Calculations on an O atom (bonded to 3 In and 1 Zn; 3.78 Å from the defect) at interstitial H (charge +1; as a hydroxyl; nearest metals Zn at 2.4 Å, In at 2.6 Å, In at 2.7 Å, Ga at 2.9 Å and In at 3.4 Å) in low-density non-crystalline InGaZnO₄ (mass density 5.53 g/cm³) with r2SCAN (remark: not checked against measurements; a learned potential made the glass; includes a lasting rearrangement of the glass; without the cell's charged background, about 0.2 eV higher per unit of positive charge; with the core hole its sign may differ) yield an initial-state O 1s binding-energy shift (relative to its element's mean in the defect-free film) of 0.25 eV and an initial-state O 1s binding-energy shift (relative to the same atom without the defect) of 0.00 eV.